Computed values

Mo(C6H6)2/TiN(100), clean surface, associative (non-dissociative) adsorption at 0.86 nm⁻²; rev-vdW-DF2 (remark: the same calculation in r2SCAN+rVV10 missed its lab check); adsorption energy (negative if bound): -0.72 eV
GaEt3 adsorbed on bare α-quartz SiO2(0001), closed by siloxane bridges, coverage 0.70 per nm², intact; rev-vdW-DF2//r2SCAN+rVV10 (remark: not checked against measurements); adsorption energy (negative if bound): -0.56 eV
HfCl4 adsorbed on the β-Si3N4(0001) surface bearing 6.0 F and 6.0 NH groups per nm², associative (non-dissociative) adsorption at 0.67 nm⁻²; CCSD(T)-corrected RPA+rSE//r2SCAN+rVV10 (remark: not checked against measurements); adsorption energy (negative if bound): -0.60 eV
CH2CO/Mo(110) adsorption system; rev-vdW-DF2 (remark: this method missed its lab check); adsorption energy (negative if bound): -2.82 eV; formation energy (against CH4(g), H2O(g) and H2(g)): 1.04 eV
SiH4 adsorbed on the Cp-precovered, Ni/Si-terminated NiSi(111) surface (1.9 Cp/nm²), slab area 1.54 × 10⁻¹⁴ cm² per cell; RPBE//rev-vdW-DF2 (remark: the same calculation in rev-vdW-DF2 missed its lab check on clean surfaces); adsorption energy (negative if bound): 0.05 eV
N2H4/Ge(100)-p(2×2), clean surface with buckled dimers, associative (non-dissociative) adsorption at 0.78 nm⁻²; HSE06-D3//r2SCAN+rVV10 (remark: the same calculation in r2SCAN+rVV10 missed its lab check); adsorption energy (negative if bound): -1.38 eV
EtSH adsorbed on a free monolayer of MoS2, with one top S in 16 missing, coverage 0.72 per nm², intact; RPBE-D3//r2SCAN+rVV10 (remark: not checked against measurements); adsorption energy (negative if bound): -0.28 eV
SiHMe3 adsorbed on W(110), with half a layer of O in threefold hollows (2×1), associative (non-dissociative) adsorption at 0.88 nm⁻²; rev-vdW-DF2 (remark: not checked against measurements); adsorption energy (negative if bound): -0.79 eV
SiMe2(NMe2)2 adsorbed on fluorinated monoclinic ZrO2(-111), with 18.0 F per nm², associative (non-dissociative) adsorption at 0.75 nm⁻²; rev-vdW-DF2//r2SCAN+rVV10 (remark: not checked against measurements; the surface is metastable, as it has a lower form; a bond of the surface opens); adsorption energy (negative if bound): -1.82 eV
HCHO adsorbed on Si-terminated tetragonal WSi2(112); RPBE//rev-vdW-DF2 (remark: the same calculation in rev-vdW-DF2 missed its lab check); adsorption energy (negative if bound): -1.27 eV; formation energy (against CH4(g), H2O(g) and H2(g)): 1.10 eV
O2 adsorbed on Ru/Si-terminated CsCl-type RuSi(110) precovered with 13.4 O per nm², slab area 0.97 × 10⁻¹⁴ cm² per cell; r2SCAN+rVV10//rev-vdW-DF2 (remark: the same calculation in rev-vdW-DF2 missed its lab check on clean surfaces; the surface itself rearranges; the layer rearranges into a higher form than its reference, and a lower one may exist; an adsorbed state may be short-lived; it may split as it lands; the layer has a lower arrangement that the search missed; may include a further rebuilding of the surface); adsorption energy (negative if bound): -2.35 eV
Si(100)-(2×1) with one H on each dimer atom and adsorbed SiHCl3, associative (non-dissociative) adsorption at 0.85 nm⁻²; ωB97M-V//r2SCAN+rVV10 (remark: not checked against measurements); adsorption energy (negative if bound): -0.39 eV
hydroxylated wurtzite ZnO(10-10) with 3.0 terminal OH, 3.0 bridging OH and 3.0 H2O per nm², with NH2 adsorbed, associative (non-dissociative) adsorption at 0.75 nm⁻²; HSE06-D3//r2SCAN+rVV10 (remark: not checked against measurements); adsorption energy (negative if bound): -0.24 eV
CH3Cl/TiSi(210) adsorption system (Si-terminated surface, crystal axes chosen so that b < c < a); optB88-vdW//rev-vdW-DF2 (remark: the same calculation in rev-vdW-DF2 missed its lab check); adsorption energy (negative if bound): -0.77 eV; formation energy (against CH4(g), HCl(g) and H2(g)): 0.06 eV
ethanethiol molecule adsorbed on the clean (111) surface of Cu2O, associative (non-dissociative) adsorption at 0.81 nm⁻²; HSE06-D3//r2SCAN+rVV10 (remark: not checked against measurements; distant slab atoms move, so it may depend on the cell's size; the surface is metastable, as it has a lower form); adsorption energy (negative if bound): -1.78 eV
SiH(NMe2)3 adsorbed on bare AlN(10-10), associative (non-dissociative) adsorption at 1.08 nm⁻²; ωB97M-V//r2SCAN+rVV10 (remark: not checked against measurements; at best metastable, as a reacted form is lower in r2SCAN+rVV10); adsorption energy (negative if bound): -2.78 eV